Computed values

Tl2BaS2 (R-3m, no. 166), Zn at the Tl position, on 1 of 14 sublattice sites
functional: r2SCAN+rVV10
remark: doubtful: differences from other cells or methods may come from unequal k-meshes, smearings or other settings
largest spin moment on one atom: 0.101 μB

AlGa2CrO6 (R3, no. 146), neutral Ga vacancy (site 2 of 2), periodic cell with 40 atoms
functional: GGA-PBEsol
net spin moment of the cell: 9 μB
largest spin moment on one atom: 1.935 μB

Ga5InPAs5 (P1, no. 1)
functional: SevenNet-0 (machine-learned potential)
formation energy: -0.33 eV/atom

FrTlCl3 (R-3), In substituting for Tl (site 1 of 2), 1 in 6
functional: HSE
calculated widest gap near the Fermi level: 2.401 eV
calculated gap between filled and empty levels: 2.401 eV

arsenopyrite-type FeAsSe (010) surface, 14.5 Å thick film
functional: HISS
ionization potential: 4.97 eV

AgLuCs2F6 (110) surface (Fm-3m, no. 225), 6.4 Å thick film
functional: SevenNet-0 (machine-learned potential)
surface energy: 0.26 J/m2

Ru4Cu4V (I4/mmm, no. 139)
functional: r2SCAN+D3(BJ)-ATM
density of states within about 0.4 eV of the Fermi level: 0.862 states/eV per atom

Ti3NSe (Cmcm), (110) surface, 6.1 Å film
functional: HSE
density of states within about 0.2 eV of the Fermi level: 0.335 states/eV per atom

CoTeO3 (001) surface (Pnma, no. 62), 7.9 Å thick film
functional: GGA-PBEsol
remark: not the ground state
largest spin moment on one atom: 2.284 μB

InFe7N2 (Fm-3m, no. 225)
functional: r²SCAN
density of states within about 0.4 eV of the Fermi level: 0.663 states/eV per atom
spin polarisation near the Fermi level: -75.04 %
shear modulus (Hill average): 79.93 GPa
Young's modulus (Hill average): 210.5 GPa
elastic constant C11: 321.1 GPa
elastic constant C12: 126.8 GPa

InBaP (Pnma, no. 62)
functional: HSE
remark: doubtful: it includes the strain energy of another functional's geometry
formation energy: -0.88 eV/atom

VNbO5 (Pnma, no. 62), Ru at the vanadium position, on 1 of 4 sublattice sites
functional: vdW-DF-cx
net spin moment of the cell: 0.991 μB
largest spin moment on one atom: 0.488 μB